compound	space group	case	theory	remark	result
B3 BeS	-	[001] axis strained uniaxially by -1%	rMGGAC	-	computed direct band gap 6.633 eV
LaTiNi2	Amm2	on the lattice of LaScNi2	DFT-HSE06	-	Fermi velocity averaged over the Fermi surface 3.746 10⁵ m/s
Pd5Ge	C2/m	-	DFT-PBEsol	-	softest optical mode frequency at q = 0 (negative if unstable) 82.78 cm^-1
ZrAsSe	Immm	-	DFT-HSE06	-	V/N 20.3 Å^3/atom
FeRuPt<sub>4</sub>	Cmmm	-	HSEsol	-	computed bandgap 0.00 eV
TaPt<sub>2</sub>	I4/mmm	-	PET-OMat-S (machine-learned potential)	without LO-TO splitting	highest phonon wavenumber at q = 0 (without LO–TO splitting) 171 cm^-1
SrBi<sub>2</sub>S<sub>4</sub>	Cmcm	-	DFT (LDA)	doubtful: it includes the strain energy of another functional's geometry	enthalpy of formation -0.98 eV/atom
Ag4Zn2SnGeS8	P1	-	DFT-HSE06	-	avg. distance from Ge to its 4 NNs 2.236 Å
ordered In<sub>0.6</sub>Al<sub>0.4</sub>As<sub>0.6</sub>P<sub>0.4</sub>	Cm	-	DFT-r2SCAN	-	average electron effective mass 0.10 m0
Pt<sub>2</sub>Ge	P-62m	cell parameters taken from Ni<sub>2</sub>Ge	DFT-HSE06	-	computed bandgap 0.00 eV
CsAlTe<sub>2</sub>	C2	-	B3PW91	-	computed direct band gap 3.575 eV
BVO4	I41/amd	-	DFT-PBEsol	doubtful	average electronic part of the relative permittivity 10.47; directionally averaged long-wavelength refractive index 3.236
Sc<sub>6</sub>Al<sub>2</sub>NO	Fm-3m	-	DFT-r2SCAN	-	electronic DOS in a window of about ±0.2 eV centered on the Fermi energy 0.537 states/eV per atom
Pt2SSe	P-4m2	-3% uniaxial strain along [110]	DFT-PBEsol	-	V/N 19.6 Å^3/atom
HfNiPtPd	Pmmm	-	DFT-PBEsol	-	polycrystalline Poisson's ratio ν (Hill average) 0.294; polycrystalline longitudinal sound velocity 4.860 km/s; aggregate shear-wave velocity V<sub>S</sub> 2.625 km/s; Debye temperature from elastic wave velocities 356.3 K
GaSF	P3m1	-	vdW-DF-cx	-	V/N 19.5 Å^3/atom